Calculated properties

tetragonal HfSiTe [P4/nmm]
functional: r2SCAN+rVV10
magnetic moment: 0.00 μB per atom

cubic Sn$_2$Ag$_3$Ge$_3$P$_6$ [I$\bar{4}$3m]
functional: r2SCAN with the gap of HSE06, with independent particles
film's extinction coefficient k at 365 nm: 2.65
film's refractive index n at 365 nm: 3.81